DFT results

Compound & Symmetry & Theory & Remark & Result & measured \\
\hline
LiHI & C2/m & r²SCAN+rVV10 & - & average electron effective mass 0.55 mₑ & - \\
FeNi2Ga3 & P4/mmm & DFT (r2SCAN) & - & d_NN(Ni–Ga) 2.49 Å; d_NN(Fe–Ga) 2.59 Å & - \\
KH (potassium hydride) & Fm-3m & DFT (r2SCAN) & - & ΔE_f -0.29 eV/atom & formation enthalpy = -13.819 kcal/mol (298 K, reaction calorimetry with water) \\
Eu3RuO7 & Cmcm & DFT (r2SCAN) & - & elastic shear modulus 74.5 GPa; tensile modulus 189 GPa; negative ratio of transverse to axial strain 0.27; crystallographic density D_x 7.64 g/cm^3; bulk modulus 130 GPa; A_U 0.34 & - \\
BaSrMgSbAs & Cmc21 & r²SCAN+rVV10 & - & hole effective mass along a 0.25 mₑ; c-axis hole effective mass 1.6 mₑ; hole effective mass along the b axis 2.3 mₑ & - \\
VMoCoPt & Pmmm & DFT (r2SCAN) & metallic, and in good metals electrons carry most of the heat & B/G ratio 1.87; longitudinal speed of sound 5.77 km/s; shear wave velocity 3.22 km/s; Debye-averaged speed of sound 3.59 km/s; Debye characteristic temperature 449 K; lower limit of lattice thermal conductivity 1.2 W/(m·K) & - \\
K4AgAuP2 & C2/m & r²SCAN+rVV10 & - & m_h* along [101] 2.0 mₑ; hole effective mass along a direction 15° from [10−1] 2.8 mₑ; hole effective mass along the b axis 7.5 mₑ & - \\
HfNb5Mo4 & P4/mmm & DFT (r2SCAN) & - & ρλ along the worst axis 16.2 ×10⁻¹⁶ Ω m² & - \\
BeAsBr & Cmcm & r²SCAN+rVV10 & - & density of states effective mass of holes 0.93 mₑ; valence-band effective DOS at 300 K 2.3e+19 per cm³; VB1–VB2 splitting 1.48 eV & - \\
CaZnMn(AsO4)2(OH)·H2O & P1 & r²SCAN+U shifted to the HSE06 gap & - & n(589 nm, E nearly ⊥ ac) 1.76; index of refraction at 589 nm along a principal axis tilted 24° from a 1.83; refractive index at 589 nm at 30° to the c axis 1.91 & - \\
Cs2CaNb6Cl18 & R-3 & r²SCAN+rVV10 & - & V_zz at the Cs nucleus 2.44 ×10²¹ V/m²; EFG asymmetry (Cs) 0.00; absolute value of the nuclear quadrupole coupling constant of cesium 0.203 MHz; highest ν_NQR(Cs) 0.043 MHz; V_zz at the Ca nucleus -0.35 ×10²¹ V/m²; EFG asymmetry (Ca) 0.00 & - \\
Eu2O2Br & C2/m & hybrid DFT (HSE06) & - & computed E_g (direct) 0.23 eV & - \\
Pd3Cu2Sn & Cmmm & DFT (r2SCAN) & - & Pd 4d orbital occupancy per atom 9.4; occupied Pd 4d band centre relative to E_F -3.31 eV; Cu 3d orbital occupancy per atom 9.8; occupied Cu 3d band centre relative to E_F -2.39 eV; Sn 5s orbital occupancy per atom 1.3; occupied Sn 5s band centre relative to E_F -8.53 eV & - \\
In5Ga2Sn4 & C2/m & DFT (r2SCAN) & - & ρλ along the worst axis 13.6 ×10⁻¹⁶ Ω m² & - \\
YbAg2Si2 & I4/mmm & DFT (r2SCAN) & - & bulk modulus K 93 GPa & - \\
Ca3Ir2Sn4 & C2/m & DFT (r2SCAN) & - & Ir 5d orbital occupancy per atom 8.4; occupied Ir 5d band centre relative to E_F -2.26 eV; Sn 5s orbital occupancy per atom 1.6; occupied Sn 5s band centre relative to E_F -7.54 eV; Sn 5p orbital occupancy per atom 3.1; occupied Sn 5p band centre relative to E_F -2.69 eV & - \\